When a Ga atom (bonded to 4 O at 1.82 to 1.86 Å) in low-density amorphous InGaZnO₄ (4.75 g/cm³) (melt-quench model no. 2, without defects) is calculated with LAK on r²SCAN geometries (remark: such values missed their lab check; a learned potential made the glass), the ⁷¹Ga quadrupole coupling constant (C_Q) is -16.4 MHz.

We ran r²SCAN+rVV10 on copper (110) surface, bare before adsorption, with 8.4 × 10¹⁴ N atoms/cm² adsorbed (periodic surface cell, 0.72 nm² in area) (remark: a rebuilt layer, which a real surface needn't reach) and found that its Q_Bader (mean) of added N bound to 4 Cu is -1.20 e and its d(N-Cu), mean for added N bonded to 4 Cu is 1.826 Å.

When an In atom (neighbours O at 2.09, 2.12, 2.17, 2.18, 2.19 and 2.26 Å; nearest metal Ga at 2.87 Å; 2.56 Å from the defect) at interstitial H (charge +1; as a hydroxyl; nearest metals In at 2.6 Å, In at 2.6 Å, In at 2.9 Å, In at 3.2 Å and Ga at 3.4 Å) in amorphous InGaO_x (In/Ga = 2/1) is calculated with r²SCAN ΔSCF (remark: not checked against measurements; a learned potential made the glass; without the cell's charged background, about 0.2 eV higher per unit of positive charge), the In 3d binding energy relative to the average for indium in the defect-free film is -0.21 eV.

We ran rev-vdW-DF2 on a vertical stack of 4 MoSe₂ monolayers arranged as AbA CaC AbA BaB (atomic planes listed from the bottom, A/B/C for anions and a/b/c for cations) (remark: not checked against measurements) and found that its interlayer spacing between layers 1 and 2 from the bottom (nearest atomic planes) is 3.155 Å, its interlayer spacing between layers 2 and 3 from the bottom (nearest atomic planes) is 3.156 Å and its interlayer spacing between layers 3 and 4 from the bottom (nearest atomic planes) is 3.162 Å.

When the etch step (*Si)2SiCl2 + HCl(g) → (*Si)SiCl3 + *SiH (HCl breaking the Si-Si back bond; once the site has reacted with 1 HCl) on Si(111) terminated with one H per outermost Si atom (periodic surface cell, 1.15 nm² in area) is calculated with ωB97M-V//r²SCAN+rVV10 with a CCSD(T) cluster correction (remark: not checked against measurements), the adsorption energy E_ads prior to reaction, with negative values for exothermic adsorption is -0.19 eV and the ΔE from the separated reactants to the product is -0.43 eV.

We ran r²SCAN+rVV10 on the coincidence interface of NiAl(110) with Ta-terminated WC-type TaN(0001) (13:20 surface unit cells, twist angle 16.1°, in-plane strain in TaN of 1.5% and -0.6%) (remark: the same calculation in r2SCAN missed its lab check; an idealized interface) and found that its work of adhesion of the interface is 4.67 J/m².

We ran r²SCAN on W substituting for Sc at the Σ5 (310)[001] symmetric tilt grain boundary in L12 Al3Sc (substituting for Sc 1.9 Å from the boundary plane, one solute atom per 1.06 nm²) (remark: not checked against measurements) and found that its energy of the segregated solute minus that of the solute on a substitutional site in bulk Al₃Sc is -0.59 eV.

We ran r²SCAN+rVV10 on the (314̄0) 180° domain wall in wurtzite InN (kinked IDB*, kink spacing 3½ cells, migrating by kink motion, +4% biaxial strain perpendicular to the polar axis) (remark: one structure has almost no gap) and found that its lav(In), domain interior is 2.195 Å, its mean In bond length at the domain wall is 2.196 Å and its mean bond length of In at the moving wall's transition state is 2.203 Å.

We ran r²SCAN ΔSCF on an In atom (with a share of the trapped electrons; neighbours O at 2.08, 2.10 and 2.10 Å; nearest metal In at 2.83 Å; 3.16 Å from the defect) at an O vacancy holding one H (charge -1; as H on metal; the missing O was bonded to 2 In and 1 Ga; nearest metals Ga at 1.7 Å, In at 2.3 Å, In at 2.4 Å, Ga at 3.1 Å and In at 3.2 Å) in amorphous InGaO_x (In/Ga = 1/1) (remark: not checked against measurements; a learned potential made the glass; metals trap two of the electrons, and in HSE06 such forms are almost never as stable as charge +1; without the cell's charged background, about 0.2 eV higher per unit of positive charge) and found that its In 3d binding energy relative to the average for indium in the defect-free film is -0.31 eV.

When one Cl2 molecule in porous organosilicate glass (SiCOH) with two methyl groups to three Si (modelled as Si27C18O45H54) (at one cell's bottleneck, centred 2.71 Å from the nearest atom of the undisturbed glass, closest contact Cl to H 2.78 Å) is calculated with r²SCAN on r²SCAN+rVV10 geometries (remark: not checked against measurements; the glass is a bond-switching model; for the intact gas, which may also react with the glass; what the saddle joins is unconfirmed; the barrier is only a lower bound for its path), the permeation activation energy EP (maximum along the most favorable pathway through the glass, measured from the free gas) is 0.00 eV and the overall diffusion barrier along the optimal minimum-energy path (MEP) through the glass, referenced to the lowest-energy site is 0.19 eV.

We ran RPBE//rev-vdW-DF2 on the reaction SiClCH3* → CH3* + SiCl* on Si-terminated hexagonal MoSi2(10-11) (remark: not checked against measurements) and found that its reaction energy with each species adsorbed separately is -0.21 eV.

We ran binary-encounter-Bethe (BEB) theory on Hartree-Fock orbitals with an ωB97M-V threshold on gaseous Sc(NH2)3 (name: triamidoscandium) (remark: not checked against measurements; Hartree-Fock's electronic state may differ from DFT's) and found that its Maxwellian electron-impact ionization rate coefficient at Te = 2 eV is 4.3e-16 m³/s, its Maxwellian electron-impact ionization rate coefficient at Te = 3 eV is 3.1e-15 m³/s, its Maxwellian electron-impact ionization rate coefficient at Te = 5 eV is 1.8e-14 m³/s and its Maxwellian electron-impact ionization rate coefficient at Te = 10 eV is 8.5e-14 m³/s.

We ran r²SCAN on N trapped at a vacancy of Pt in PtAl2 [Fm-3m] (remark: not checked against measurements; a lower, broken-up form of the interstitial isn't counted) and found that its log10 of the vacancy concentration per host atom required to trap 50% of the N at 100 °C is -37.5, its log10 of the vacancy concentration per host atom required to trap 50% of the N at 400 °C is -21.1 and its log10 of the vacancy concentration per host atom required to trap 50% of the N at 800 °C is -13.4.

We ran DFT-LDA on antipolar o-ZrO₂ (Pbca) with 6.25% Y cation substitution compensated by 1.56% vacancies on the O sublattice (film constrained in plane to the (001) net of the polar phase, biaxially strained by +2%, own lowest-energy orientation, alloy modeled by one Zr₃₀Y₂O₆₃ SQS) (remark: not checked against measurements) and found that its total energy relative to the ferroelectric orthorhombic (Pca2_1) film is -19.7 meV per formula unit.

We ran GGA-PBEsol on the Σ9 (110) twist grain boundary in bcc W (remark: not checked against measurements) and found that its interfacial work of separation is 5.64 J/m².

We ran LAK on r²SCAN geometries on an O atom (neighbours Ga at 1.81 Å (which has 4 O), Ga at 1.88 Å (3 O), Zn at 1.93 Å (4 O); 2.65 Å from the defect) at an O vacancy (charge +1; the missing O was bonded to 2 Ga and 2 Zn; nearest metals Ga at 1.7 Å, Zn at 2.4 Å, Zn at 2.7 Å, Ga at 2.9 Å and Zn at 3.3 Å) in amorphous Ga-Zn oxide (Ga:Zn = 1:2) (remark: not checked against measurements; a learned potential made the glass; it may ionize in a larger cell; this form is never the stable one in HSE06) and found that its ¹⁷O Fermi contact term is -78.0 MHz, its smallest-magnitude principal component of the oxygen-17 hyperfine interaction is -66.0 MHz, its intermediate-magnitude ¹⁷O A-tensor principal component is -66.0 MHz and its principal ¹⁷O hyperfine coupling constant of largest magnitude is -101 MHz.

When Cl⁻ formation from gaseous SnCl₂(OH₂) by electron-induced ion-pair dissociation, leaving SnCl(OH₂)⁺ is calculated with CCSD(T)//ωB97X-D3(BJ) (remark: not checked against measurements), the reaction threshold energy from thermochemistry at 0 K is 6.91 eV.

We ran GGA-PBEsol on diffusion of Ga-site Si via Ga vacancies in wurtzite GaN (path: the lowest for long-range travel within one plane, charge -2) (remark: not checked against measurements) and found that its activation barrier for hopping is 3.18 eV.

When an overlayer of NH on Si-terminated Mo₅Si₃(110) (slab area 1.01 × 10⁻¹⁴ cm² per cell) is calculated with RPBE//rev-vdW-DF2 (remark: not checked against measurements; the surface itself rearranges; at best metastable in rev-vdW-DF2; lies above a mixture of thinner and denser layers in rev-vdW-DF2), the ΔEf per adsorbate at 17.9 nm^-2 vs. NH₃(g) and H₂(g), mean is 0.57 eV.

When N occupying a lattice O site in a metal/oxide/metal stack of monoclinic HfO₂(010) with W(110) contacts and a surplus of 5.6 O atoms per nm² (1.7 Å from the outermost electrode layer at interface 1, site with 2 Hf + 2 W nearest neighbours, areal density 9.4×10¹³ cm⁻²) is calculated with GGA-PBEsol (remark: one site in one model; only its sign was checked against measurements), the shift in electron barrier height (positive if the EWF increases) is 0.10 eV.

When the gas-phase reaction ZrCl3(OSiMe3) → ZrCl3 + OSiMe3 is calculated with a collision-limit estimate on ωB97M-V//PBE0-D3(BJ) (remark: not checked against measurements), the maximum possible log10 k∞ at 200 °C, k∞ in s⁻¹ is -42.2, the maximum possible log10 k∞ at 300 °C, k∞ in s⁻¹ is -31.4 and the maximum possible log10 k∞ at 400 °C, k∞ in s⁻¹ is -23.9.

We ran ωB97M-V//ωB97X-D3(BJ) on the gas-phase dissociative electron attachment e⁻ + MoO2Cl2(NHMe2) → MoO2Cl(NHMe2) + Cl⁻ (remark: not checked against measurements) and found that its reaction threshold energy from thermochemistry at 0 K is -0.36 eV.

We ran r²SCAN+rVV10 on NEt3 adsorbed on bare Cu2O(111) (coverage 0.81 per nm², intact) and found that its electronic adsorption energy ΔE_ads, exothermic negative is -1.80 eV.

We ran optB88-vdW//rev-vdW-DF2 on the dissociation of adsorbed CH₂OH into adsorbed CHOH and H on Rh(111) (remark: the same calculation in rev-vdW-DF2 missed its lab check) and found that its energy barrier for the surface reaction from the adsorbed initial state is 0.48 eV.

We ran r²SCAN with HSE06 band edges on Mn at the Hf position in monoclinic HfO₂ [P2₁/c, monoclinic] (optimal growth conditions for doping, Mn at -2.88 eV and Hf at -8.09 eV on a chemical-potential scale where the pure elements are 0) (remark: not checked against measurements) and found that its formation energy (charge +1, Fermi level at VBM) is 0.79 eV, its formation energy (charge 0, Fermi level at VBM) is 1.38 eV, its formation energy (charge -1, Fermi level at VBM) is 3.70 eV, its formation energy (charge -2, Fermi level at VBM) is 6.71 eV and its formation energy for EF in the middle of the band gap is 0.86 eV.

When an O vacancy with 2 neighboring O replaced by 2 N, near the a-Al₂O₃/a-InGaZnO₄ interface (0.7 Å from interface 2 on the amorphous InGaZnO₄ side) is calculated with HISS (remark: one site in one model; a metastable level in HSE06; the defect moves or rebonds away from this site; includes a wider rearrangement of the stack; the same calculation in HSE06 missed its lab check), the thermodynamic transition level ε(+2/+1) relative to the valence band maximum of amorphous InGaZnO₄ is 2.16 eV and the thermodynamic transition level ε(+1/0) relative to the valence band maximum of amorphous InGaZnO₄ is 2.55 eV.

When an O vacancy (charge -2; 4.4 Å into the amorphous Al2O3 from the interface; nearest its centre are Al at 1.5 Å, Al at 1.6 Å and Al at 1.7 Å) in a stack of bilayer of a-Al₂O₃ on top of a-SiO₂ is calculated with PBEsol on HSE06 geometries (remark: atoms' shifts narrowly missed their lab check; one small model of the interface; includes a wider rearrangement of the stack), the defect-induced initial-state O 1s CLS of a single atom at 3.4 Å from the centre of the defect is -1.27 eV, the defect-induced initial-state Al 2p CLS of a single atom at 3.5 Å from the centre of the defect is -0.56 eV, the initial-state contribution to the defect-induced O 1s binding-energy shift ΔEB of an individual atom 3.5 Å from the defect center (algebraically lower of 2 distinct shifts at that distance) is -1.02 eV and the defect-induced O 1s XPS binding energy shift in the initial-state approximation for the one atom of the higher-valued of 2 types located 3.5 Å from the center of the defect is -0.69 eV.

We ran ωB97M-V//r²SCAN+rVV10 on the reaction SiH3Me → SiH2Me* + H* (SiH3Me = methylsilane) on Si₀.₅Ge₀.₅(100)(2×1) at 1 ML Cl coverage (one Cl on each dimer atom) (1.22 nm² of surface per supercell) (remark: not checked against measurements; one random arrangement of the alloy) and found that its ΔE, separated reactants → adsorbed products is 0.27 eV.

When adsorbed AlHI₂ on Mo(110) is calculated with rev-vdW-DF2 (remark: a bond is so stretched that an adsorbate may be little more than its pieces; some starts fell apart, so it may be short-lived), the zero-point energy change on adsorption (ΔZPE) is 0 eV, the q_ads (Bader) is -0.40 e, the adsorption-induced work function change at a coverage of one adsorbate per 1.12 nm² is -0.36 eV and the ω_max of the adsorbate (harmonic) is 1837 cm^-1.

When C at the In position in cubic InP [F4̄3m, cubic] is calculated with HSE (remark: unreliable, as a larger cell changes the relaxation energy greatly; this method missed its lab check on levels), the mean phonon energy of the q → q + 1 hole-capture transition with q = 0 is 18 meV.

When randomly distributed C interstitials in cubic NiSi₂ [Fm3̄m, cubic] (defect-to-lattice-site ratio 12.1:100) is calculated with GGA-PBEsol (remark: the lattice partly rebuilt itself on relaxing; a cell changed shape, which a film might not allow), the atomic RMSD from ideal lattice sites is 0.54 Å, the largest principal strain against the perfect crystal at equal volume (in any cell, uncertain by up to 2 points) is 4.8 %, the average number of Si neighbors per interstitial atom is 3.2 and the average number of Ni neighbors per interstitial atom is 1.2.

We ran r²SCAN+rVV10//PBE0-D3(BJ) on the gas-phase reaction SiH3N(C(CH3)(NCH(CH3)2))(CH(CH3)2) → SiH3N(C(CH3)(NCH(CH3)2))(CHCH3) + CH3 (remark: not checked against measurements) and found that its enthalpy change for the reaction at 298 K is 276.0 kJ/mol.